* rutile tin(IV) oxide, sulfur substitutional on oxygen, charge +1, spin 1/2, about C2v symmetry, nucleus: Sn with 6 O at 2.03 to 2.07 Å, 4.84 Å from the atom with the most spin: hybrid DFT (HSE06) (remark: this charge is never the stable one; the isotropic part lacks core polarization) ¹¹⁹Sn isotropic hyperfine parameter 10.9 MHz, anisotropic ¹¹⁹Sn hyperfine coupling constant b (A∥ = a + 2b) 0.31 MHz